Simulation summary

Mg₄TeO₇ (space group R3) / HSE (remark: doubtful: it includes the strain energy of another functional's geometry) / energy relative to the composition-weighted average of MgO₂ and MgTe₂ in their Pa-3 forms: 265.2 meV per atom